MgZr2Al2 [P4/mbm]
functional: DFT-r2SCAN
maximum ρλ over the transport axes: 49.8 ×10⁻¹⁶ Ω m²

B1 Pd4 [I4_1/amd]
functional: DFT-r2SCAN
maximum ρλ over the transport axes: 12.8 ×10⁻¹⁶ Ω m²

Ca2 Ge3 In1 Pt2 [Cm]
functional: DFT-r2SCAN
maximum ρλ over the transport axes: 20.5 ×10⁻¹⁶ Ω m²

YTi2Al5 [I4/mmm]
functional: DFT-r2SCAN
maximum ρλ over the transport axes: 40.3 ×10⁻¹⁶ Ω m²